Simulation summary

Within LDA, Ti4Zn3Hg (I4/mmm, No. 139) is found to have a density of states within about 0.2 eV of the Fermi level of 1.241 states/eV per atom and a largest spin moment on one atom of 0.000 μB.
Within HISS, Ti2C (Cmcm, No. 63) is found to have a density of states within about 0.2 eV of the Fermi level of 0.295 states/eV per atom.
Y2InS (R-3m, No. 166) was studied in PBEsol, where its density of states within about 0.2 eV of the Fermi level equals 0.481 states/eV per atom, its shear modulus (Hill average) equals 37.44 GPa, its Young's modulus (Hill average) equals 96.03 GPa, its elastic constant C11 equals 123.6 GPa, its elastic constant C12 equals 31.27 GPa and its elastic constant C13 equals 60.90 GPa.
Within vdW-DF3-opt1, Ti2AuZn (I4/mmm, No. 139) is found to have a density of states within about 0.2 eV of the Fermi level of 1.118 states/eV per atom and a mean Fermi velocity of 3.847 10⁵ m/s.
Within PBEsol+SOC, antiperovskite La3CSn is found to have a density of states within about 0.2 eV of the Fermi level of 0.536 states/eV per atom.
RhAg (P-3m1) was studied in LDA, where its density of states within about 0.2 eV of the Fermi level equals 1.065 states/eV per atom and its mean Fermi velocity equals 3.492 10⁵ m/s.
Within r2SCAN, MoCuZn2 (P4/mmm, No. 123) is found to have a density of states within about 0.2 eV of the Fermi level of 0.311 states/eV per atom, a mean Fermi velocity of 7.588 10⁵ m/s, a Drude plasma energy (mean over directions) of 6.330 eV, a Drude plasma energy (in the basal plane) of 6.671 eV, a Drude plasma energy (along c) of 5.584 eV and a resistivity times mean free path, ρλ (mean over directions) of 10.75 10⁻¹⁶ Ω m².
Within PBEsol, LaRu2RhB2 (Cmmm) is found to have a density of states within about 0.2 eV of the Fermi level of 0.491 states/eV per atom, a shear modulus (Hill average) of 109.6 GPa, a Young's modulus (Hill average) of 283.0 GPa, a Drude plasma energy (mean over directions) of 4.220 eV, a resistivity times mean free path, ρλ (mean over directions) of 12.85 10⁻¹⁶ Ω m² and a Poisson's ratio (Hill average) of 0.291.
Within r2SCAN+D3(BJ), Ba2CuO2F2 (I4/mmm, No. 139) ([110], [001] shear strain component = +1.8%) is found to have a density of states within about 0.2 eV of the Fermi level of 0.105 states/eV per atom, an energy relative to the unstrained cell of 0.415 meV/atom and a shear stress of 0.468 GPa.
MgZn4Se5 (R-3m, No. 166) was studied in mBEEF, where its density of states within about 0.2 eV of the Fermi level equals 0.165 states/eV per atom.
Within optPBE-vdW, InGa4PSb4 (R3m, No. 160) is found to have a density of states within about 0.2 eV of the Fermi level of 0.076 states/eV per atom.
CaAuAs (P-62m, No. 189) was studied in r2SCAN, where its density of states within about 0.2 eV of the Fermi level equals 0.053 states/eV per atom.
NbNi6Ge (P-6m2, No. 187) was studied in SCAN+rVV10, where its density of states within about 0.2 eV of the Fermi level equals 0.410 states/eV per atom.
IrPtCu2 (P4mm, No. 99) was studied in revTPSS, where its density of states within about 0.2 eV of the Fermi level equals 0.964 states/eV per atom and its mean Fermi velocity equals 3.244 10⁵ m/s.
HfZrGa2 (Amm2, No. 38) was studied in WC, where its density of states within about 0.2 eV of the Fermi level equals 0.568 states/eV per atom and its mean Fermi velocity equals 4.339 10⁵ m/s.
Ti2AlSiGe (Imm2) (on the lattice of Hf2AlSiGe) was studied in r2SCAN, where its density of states within about 0.2 eV of the Fermi level equals 0.648 states/eV per atom.